Crystal & Symmetry & System & Method & Remark & Result \\
\hline
AuAl2 & Fm-3m & Ir migration by the vacancy mechanism, on Al's site, paired with a vacancy of Al, rich limits set by the pure elements or spontaneous vacancies, ignoring other compounds & optB86b-vdW on r2SCAN geometries & the same calculation in r2SCAN missed its lab check; diffusion in real samples may be far faster & Au-rich activation energy for diffusion via equilibrium vacancies 1.58 eV; Al-rich activation energy for diffusion via equilibrium vacancies 2.24 eV \\
NiAl (nickel monoaluminide) & Pm-3m & vacancy-mediated migration of La, at an Al lattice site with a paired Al vacancy, rich limits bounded by the pure elements or by spontaneously forming vacancies, no competing compounds included & PBEsol on r2SCAN geometries & the same calculation in r2SCAN missed its lab check; diffusion in real samples may be far faster & Ni-rich activation energy for diffusion via equilibrium vacancies 2.14 eV; Al-rich activation energy for diffusion via equilibrium vacancies 3.26 eV \\
Al1 Os1 & Pm-3m & vacancy-mediated migration of Pd, at an Al lattice site with a paired Al vacancy, rich limits bounded by the pure elements or by spontaneously forming vacancies, no competing compounds included & r2SCAN & this method missed its lab check; a lower, disordered structure isn't counted; an upper bound; diffusion in real samples may be far faster & Os-rich activation energy for diffusion via equilibrium vacancies 5.91 eV; Al-rich activation energy for diffusion via equilibrium vacancies 6.79 eV \\
TiN & Fm-3m & Ir migration by the vacancy mechanism, on Ti's site, paired with a vacancy of Ti, rich limits set by the pure elements or spontaneous vacancies, ignoring other compounds & optB86b-vdW on r2SCAN geometries & the same calculation in r2SCAN missed its lab check; diffusion in real samples may be far faster & Ti-rich activation energy for diffusion via equilibrium vacancies 5.90 eV; N-rich activation energy for diffusion via equilibrium vacancies 3.39 eV \\
RhAl & Pm-3m & Ni migration by the vacancy mechanism, on Rh's site, paired with a vacancy of Rh, rich limits set by the pure elements or spontaneous vacancies, ignoring other compounds & r2SCAN & this method missed its lab check; an upper bound; diffusion in real samples may be far faster & Rh-rich activation energy for diffusion via equilibrium vacancies 5.24 eV; Al-rich activation energy for diffusion via equilibrium vacancies 3.45 eV \\
W (tungsten) & Pm-3n & vacancy-mediated migration of Hf, substitutional on the W site, paired with V_W & PBEsol on r2SCAN geometries & the same calculation in r2SCAN missed its lab check on differences between solutes & activation energy for diffusion including vacancy formation, thermal equilibrium vacancies 6.71 eV; E_a for diffusion at constant c_v 2.96 eV \\
NbSi2 & P6222 & Au migration by the vacancy mechanism, on Si's site, paired with a vacancy of Si, rich limits set by the pure elements or spontaneous vacancies, ignoring other compounds & r2SCAN & this method missed its lab check; diffusion in real samples may be far faster & Nb-rich activation energy for diffusion via equilibrium vacancies 2.29 eV; Si-rich activation energy for diffusion via equilibrium vacancies 3.09 eV \\
TaN & P-6m2 & Pt migration by the vacancy mechanism, on N's site, paired with a vacancy of N, rich limits set by the pure elements or spontaneous vacancies, ignoring other compounds & RPBE on r2SCAN geometries & the same calculation in r2SCAN missed its lab check; an upper bound; diffusion in real samples may be far faster & Ta-rich activation energy for diffusion via equilibrium vacancies 5.20 eV; N-rich activation energy for diffusion via equilibrium vacancies 7.09 eV \\
CoSi2 (cobalt disilicide) & Fm-3m & vacancy-mediated migration of Ir, solute Ir substituted for Si plus an Si vacancy as the starting pair, whose minimum-energy configuration has Ir on the Co site, rich conditions bounded by the pure elements or by vacancies forming spontaneously, ignoring competing phases & r2SCAN & this method missed its lab check; an upper bound; a lower path may be missing; diffusion in real samples may be far faster & Co-rich activation energy for diffusion via equilibrium vacancies 3.59 eV; Si-rich activation energy for diffusion via equilibrium vacancies 4.21 eV \\
HfC (hafnium monocarbide) & Fm-3m & vacancy-mediated migration of Sb, at a Hf lattice site with a paired Hf vacancy, rich limits bounded by the pure elements or by spontaneously forming vacancies, no competing compounds included & optB86b-vdW on r2SCAN geometries & the same calculation in r2SCAN missed its lab check; a lower path may be missing; diffusion in real samples may be far faster & Hf-rich activation energy for diffusion via equilibrium vacancies 11.51 eV; C-rich activation energy for diffusion via equilibrium vacancies 10.09 eV \\
Ta2N (ditantalum nitride) & P-31m & vacancy-mediated migration of Bi, at a Ta lattice site with a paired Ta vacancy, rich limits bounded by the pure elements or by spontaneously forming vacancies, no competing compounds included & PBEsol on r2SCAN geometries & the same calculation in r2SCAN missed its lab check; diffusion in real samples may be far faster & Ta-rich activation energy for diffusion via equilibrium vacancies 5.61 eV; N-rich activation energy for diffusion via equilibrium vacancies 4.03 eV \\
Al1 Sc1 & Pm-3m & vacancy-mediated migration of Li, at a Sc lattice site with a paired Sc vacancy, rich limits bounded by the pure elements or by spontaneously forming vacancies, no competing compounds included & r2SCAN & this method missed its lab check; the whole cell distorts, so it may depend on the cell's size; an upper bound; diffusion in real samples may be far faster & Sc-rich activation energy for diffusion via equilibrium vacancies 2.98 eV; Al-rich activation energy for diffusion via equilibrium vacancies 1.99 eV \\
Ni2Si (dinickel silicide) & Pnma & vacancy-mediated migration of Ti, at a Ni lattice site with a paired Ni vacancy, cell axes ordered b < a < c, rich limits bounded by the pure elements or by spontaneously forming vacancies, no competing compounds included & PBEsol on r2SCAN geometries & the same calculation in r2SCAN missed its lab check; diffusion in real samples may be far faster & Ni-rich activation energy for diffusion via equilibrium vacancies 2.73 eV; Si-rich activation energy for diffusion via equilibrium vacancies 1.79 eV \\
Os (osmium) & P6_3/mmc & vacancy-mediated migration of Re, substitutional on the Os site, paired with V_Os & r2SCAN & this method missed its lab check on differences between solutes & activation energy for diffusion including vacancy formation, thermal equilibrium vacancies 6.53 eV; E_a for diffusion at constant c_v 3.26 eV \\
WC (tungsten carbide) & P-6m2 & vacancy-mediated migration of Au, at a W lattice site with a paired W vacancy, rich limits bounded by the pure elements or by spontaneously forming vacancies, no competing compounds included & r2SCAN & this method missed its lab check; diffusion in real samples may be far faster & W-rich activation energy for diffusion via equilibrium vacancies 9.58 eV; C-rich activation energy for diffusion via equilibrium vacancies 9.12 eV \\
ZrB2 (zirconium diboride) & P6/mmm & vacancy-mediated migration of Rh, at a Zr lattice site with a paired Zr vacancy, rich limits bounded by the pure elements or by spontaneously forming vacancies, no competing compounds included & RPBE on r2SCAN geometries & the same calculation in r2SCAN missed its lab check; may not be converged with the cell's size; diffusion in real samples may be far faster & Zr-rich activation energy for diffusion via equilibrium vacancies 9.13 eV; B-rich activation energy for diffusion via equilibrium vacancies 6.14 eV \\
Hf & P63/mmc & Si migration by the vacancy mechanism, on Hf's site, paired with a vacancy of Hf & r2SCAN & this method missed its lab check on differences between solutes & activation energy for diffusion including vacancy formation, thermal equilibrium vacancies 3.43 eV; E_a for diffusion at constant c_v 0.91 eV \\
MoC (molybdenum monocarbide) & P-6m2 & vacancy-mediated migration of Si, at a C lattice site with a paired C vacancy, rich limits bounded by the pure elements or by spontaneously forming vacancies, no competing compounds included & PBEsol on r2SCAN geometries & the same calculation in r2SCAN missed its lab check; diffusion in real samples may be far faster & Mo-rich activation energy for diffusion via equilibrium vacancies 3.87 eV; C-rich activation energy for diffusion via equilibrium vacancies 4.32 eV \\
ZrSi2 & Cmcm & Ni migration by the vacancy mechanism, on Si's site, paired with a vacancy of Si, axes c < a < b, rich limits set by the pure elements or spontaneous vacancies, ignoring other compounds & PBEsol on r2SCAN geometries & the same calculation in r2SCAN missed its lab check; diffusion in real samples may be far faster & Zr-rich activation energy for diffusion via equilibrium vacancies 1.35 eV; Si-rich activation energy for diffusion via equilibrium vacancies 2.49 eV \\
PtAl2 (platinum dialuminide) & Fm-3m & vacancy-mediated migration of Zr, at an Al lattice site with a paired Al vacancy, rich limits bounded by the pure elements or by spontaneously forming vacancies, no competing compounds included & PBEsol on r2SCAN geometries & the same calculation in r2SCAN missed its lab check; diffusion in real samples may be far faster & Pt-rich activation energy for diffusion via equilibrium vacancies 1.96 eV; Al-rich activation energy for diffusion via equilibrium vacancies 3.26 eV \\
Ta2AlC & P63/mmc & Zn migration by the vacancy mechanism, on Al's site, paired with a vacancy of Al & r2SCAN & this method missed its lab check; diffusion in real samples may be far faster & activation energy for diffusion including the vacancy formation energy relative to bulk aluminum 3.67 eV \\
V2N (divanadium nitride) & P-31m & vacancy-mediated migration of Zn, substitutional on the V site, paired with a V vacancy, chemical potentials limited by the elemental phases or spontaneous vacancy formation, competing compounds neglected & PBEsol on r2SCAN geometries & the same calculation in r2SCAN missed its lab check; a structure wasn't relaxed in its final electronic state; diffusion in real samples may be far faster & V-rich activation energy for diffusion via equilibrium vacancies 5.57 eV; N-rich activation energy for diffusion via equilibrium vacancies 3.89 eV \\
Ni3Si (trinickel silicide) & Pm-3m & vacancy-mediated migration of Ru, at a Ni lattice site with a paired Ni vacancy, rich limits bounded by the pure elements or by spontaneously forming vacancies, no competing compounds included & RPBE on r2SCAN geometries & the same calculation in r2SCAN missed its lab check; an upper bound; diffusion in real samples may be far faster & Ni-rich activation energy for diffusion via equilibrium vacancies 2.36 eV; Si-rich activation energy for diffusion via equilibrium vacancies 1.79 eV \\
Ru2Al3 & I4/mmm & Y migration by the vacancy mechanism, on Ru's site, paired with a vacancy of Ru, rich limits set by the pure elements or spontaneous vacancies, ignoring other compounds & PBEsol on r2SCAN geometries & the same calculation in r2SCAN missed its lab check; an upper bound; diffusion in real samples may be far faster & Ru-rich activation energy for diffusion via equilibrium vacancies 4.88 eV; Al-rich activation energy for diffusion via equilibrium vacancies 3.20 eV \\
Nb (niobium metal) & Im-3m & vacancy-mediated migration of Ag, substitutional on the Nb site, paired with V_Nb & PBEsol on r2SCAN geometries & the same calculation in r2SCAN missed its lab check on differences between solutes & activation energy for diffusion including vacancy formation, thermal equilibrium vacancies 3.56 eV; E_a for diffusion at constant c_v 0.71 eV \\
Mo2C (dimolybdenum carbide) & Pbcn & vacancy-mediated migration of Ir, on the Mo site, paired with a V_Mo, axes a < c < b, rich limits from the pure elements or spontaneous vacancy formation, competing phases ignored & PBEsol on r2SCAN geometries & the same calculation in r2SCAN missed its lab check; diffusion in real samples may be far faster & Mo-rich activation energy for diffusion via equilibrium vacancies 5.28 eV; C-rich activation energy for diffusion via equilibrium vacancies 4.97 eV \\
Ti3SiC2 & P63/mmc & Hf migration by the vacancy mechanism, on Si's site, paired with a vacancy of Si & RPBE on r2SCAN geometries & the same calculation in r2SCAN missed its lab check; diffusion in real samples may be far faster & activation energy for diffusion including the vacancy formation energy relative to bulk silicon 3.01 eV \\
Pd2Si (palladium silicide) & P-62m & vacancy-mediated migration of Os, at a Pd lattice site with a paired Pd vacancy, rich limits bounded by the pure elements or by spontaneously forming vacancies, no competing compounds included & PBEsol on r2SCAN geometries & the same calculation in r2SCAN missed its lab check; diffusion in real samples may be far faster & Pd-rich activation energy for diffusion via equilibrium vacancies 3.14 eV; Si-rich activation energy for diffusion via equilibrium vacancies 1.99 eV \\
ZrC & Fm-3m & Os migration by the vacancy mechanism, on C's site, paired with a vacancy of C, rich limits set by the pure elements or spontaneous vacancies, ignoring other compounds & optB86b-vdW on r2SCAN geometries & the same calculation in r2SCAN missed its lab check; diffusion in real samples may be far faster & Zr-rich activation energy for diffusion via equilibrium vacancies 1.62 eV; C-rich activation energy for diffusion via equilibrium vacancies 2.81 eV \\
TiSi (titanium monosilicide) & Pnma & vacancy-mediated migration of Pd, substituting for Ti, with an Ti vacancy partner, cell setting b < c < a, rich conditions bounded by the elemental phases or by spontaneous vacancy formation, other compounds neglected & optB86b-vdW on r2SCAN geometries & the same calculation in r2SCAN missed its lab check; diffusion in real samples may be far faster & Ti-rich activation energy for diffusion via equilibrium vacancies 6.02 eV; Si-rich activation energy for diffusion via equilibrium vacancies 4.47 eV \\
RuSi (ruthenium monosilicide) & Pm-3m & vacancy-mediated migration of Re, at a Si lattice site with a paired Si vacancy, rich limits bounded by the pure elements or by spontaneously forming vacancies, no competing compounds included & optB86b-vdW on r2SCAN geometries & the same calculation in r2SCAN missed its lab check; may not be converged with the cell's size; diffusion in real samples may be far faster & Ru-rich activation energy for diffusion via equilibrium vacancies 1.56 eV; Si-rich activation energy for diffusion via equilibrium vacancies 2.16 eV \\
Al1 N1 Ti2 & P6_3/mmc & vacancy-mediated migration of Os, substitutional on the Al site, paired with V_Al & RPBE on r2SCAN geometries & the same calculation in r2SCAN missed its lab check; diffusion in real samples may be far faster & activation energy for diffusion including the vacancy formation energy relative to bulk aluminum 3.86 eV \\